Ru/1H-WS₂ free-standing monolayer with one S2 double vacancy, both S atoms of a column removed (one Ru atom) was studied in HSE06+rVV10 on r2SCAN+rVV10 geometries (remark: the same calculation in r2SCAN+rVV10 missed its lab check), where its binding energy (at its deepest site, against the free atom, positive if bound) equals 4.49 eV and its energy relative to an adatom on the pristine sheet (at its deepest site) equals -2.26 eV.
The etch step (*O)3Si(OH) + HF(g) + H2O(g) → (*O)2SiF(OH) + *OH + H2O(g) (HF breaking the Si-O back bond, with H2O as the proton's relay) on amorphous SiO2 with 1.4 free OH per nm² (at the Si that starts bonded to O at 1.62, O at 1.63, O at 1.65 and O at 1.66 Å, whose 1.66 Å bond breaks, 1.45 nm² cell) was studied in HSE06-D3(BJ)//r2SCAN+rVV10 (remark: not checked against measurements; one patch of a glass that a learned potential made; one site of one small amorphous model; other bonds change too; the surface is metastable, as it has a lower form), where its reaction energy (from the separated reactants to the separated products) equals -2.00 eV and its desorption energy of the gaseous product equals 0.64 eV.
Within r2SCAN meta-GGA, an O atom (bonded to 1 In, 1 Ga and 2 Zn at 1.96 to 2.28 Å) in amorphous 1:1:2 indium-gallium-zinc oxide (pristine structure from quench run 6) (remark: such values missed their lab check; a learned potential made the glass) is found to have a quadrupole coupling C_Q of ¹⁷O of -2.69 MHz and a field-gradient asymmetry η of 0.51.
a free pair of neutral yttrium and tellurium atoms (lowest-energy electronic solution found, vs. two non-interacting atoms) was studied in scalar-relativistic CCSD(T) (remark: not checked against measurements), where its interaction energy (1.6 Å apart) equals 26.63 eV, its interaction energy (1.8 Å apart) equals 11.03 eV, its interaction energy (2 Å apart) equals 2.670 eV, its interaction energy (2.2 Å apart) equals -1.486 eV and its interaction energy (2.4 Å apart) equals -3.306 eV.
V_O with 2 N substituted for 2 adjacent O near the amorphous SiO₂/amorphous InGaZnO₄ interface (model 2) (0.4 Å deep in a-SiO₂, measured from interface 1) was studied in r2SCAN meta-GGA (remark: one site in one model; a nearby site is lower; a lower state of another sort isn't counted; includes a wider rearrangement of the stack; the same calculation in HSE06 missed its lab check), where its transition level above valence band of amorphous InGaZnO4 (+1/0) equals 0.25 eV.
the process NCO(g) + e⁻ → CN(g) + O⁺(g) + 2e⁻ (parent molecule: the neutral radical of the isocyanato ligand) was studied in ωB97M-V//ωB97X-D3(BJ) (remark: not checked against measurements; unsure, as CCSD(T) disagrees), where its thermochemical threshold energy at 0 K equals 19.95 eV.
Within harmonic transition-state theory on optB88-vdW//rev-vdW-DF2, the reaction WF6* + SiCl3* → WF5* + SiCl3F* on Si-terminated tetragonal WSi2(112) (remark: the same calculation in rev-vdW-DF2 missed its lab check on barriers; a much lower path may exist; further bonds break past the saddle) is found to have a log10 of the forward rate constant in s⁻¹ (200 °C, per site at unit coverages) of -5.5, a log10 of the forward rate constant in s⁻¹ (300 °C, per site at unit coverages) of -2.4, a log10 of the forward rate constant in s⁻¹ (400 °C, per site at unit coverages) of -0.2 and a log10 of the backward rate constant in s⁻¹ (300 °C, per site at unit coverages) of -1.3.
Within BEEF-vdW on rescaled rev-vdW-DF2 geometries, Mg in place of one Cu atom in the top plane of the Cu(110) surface (remark: the same calculation in rev-vdW-DF2 missed its lab check on pure metals) is found to have a substitution energy (Mg taken from solid Mg, Cu returned to solid Cu) of -0.62 eV and a segregation energy (from the like site 3.7 Å deep, negative if this site is favored) of -0.50 eV.